Computed values

Formula, Space group, Case, Functional, Result
Hf2TlC, P63/mmc, -3% uniaxial strain along [0001], PET-OMAD-S (machine-learned potential), volume 17.1 Å³/atom
C₆H₁₄N₂, "P2₁/c, no. 14", +1.5% biaxial strain in the (001) plane, rVV10, "hole mass (harmonic mean over directions) 2.119 m_e; energy relative to the unstrained cell 0.175 meV/atom; mean in-plane stress, positive in tension 0.242 GPa"